Simulation summary

Cl-covered Si(001)-2×1 with rebonded SB steps, reaction Si2H6(g) + Cl* → SiH3* + SiH3Cl(g) (exchange with a surface group; the two bonds swap partners) at a surface Si atom that is rebonded to a step, surface cell area 4.73 nm²; r2SCAN+rVV10; zero-point correction to the activation barrier (from the adsorbed state) -0.03 eV; zero-point correction to the transition-state energy (relative to the separated reactants) 0.01 eV; zero-point correction to the adsorption energy before reaction 0.03 eV
O vacancy in the vicinity of the a-Al2O3/a-HfO2 interface, 3.1 Å from interface 2 in a-Al2O3, coordinated by 3 Al; DFT-HSE06 (remark: one site in one model; the defect moves or rebonds away from this site; not converged with the cell's size; a lower structure may be missing; this method missed its lab check); transition level above valence band of amorphous HfO2 (+2/0) 3.92 eV; transition level below conduction band of amorphous HfO2 (+2/0) 1.63 eV; transition level above valence band of amorphous Al2O3 (+2/0) 3.80 eV; transition level below conduction band of amorphous Al2O3 (+2/0) 1.64 eV